DFT results

According to DFT-r2SCAN, a (10-11) slab of Ru7Nb6 [No. 166] (4.4 Å thick) has an average nearest-neighbor distance of 2.522 Å, a slab thickness between the outermost nuclei of 3.459 Å and a closest atom–atom distance of 2.476 Å.
According to HISS, a (11-20) slab of SrLiP [No. 187] (8.5 Å thick) has a calculated direct band gap of 1.179 eV.
According to DFT-PBEsol, a (001) slab of Ir3FeRu [No. 12] (10.2 Å thick) has a net spin moment of 0.32 μB per atom.
According to r2SCAN+D3(BJ)-ATM, ScAl3As4S16 [I-4] has an atomic volume of 24.1 Å³/atom.
At the vdW-DF3-opt1 level, a (11-20) slab of PdRbF6 [No. 166] (7.7 Å thick) shows an E_vac − EF of 8.84 eV.
According to AM05, Co4TaZr [No. 216] has an electronic DOS in a window of about ±0.4 eV centered on the Fermi energy of 1.437 states/eV per atom, a spin polarisation in the vicinity of the Fermi level of -17.97 % and a largest atomic spin magnetic moment of 0.479 μB.
According to optB88-vdW, a (11-20) slab of PtMg2Sr [No. 160] (13.8 Å thick) (remark: doubtful: it includes the strain energy of another functional's geometry) has a specific surface energy of 0.77 J m-2.
At the MS-PBEl level, a 2D form of WOF3 [No. 63] (2-layer) shows an E_vac − EF of 5.45 eV.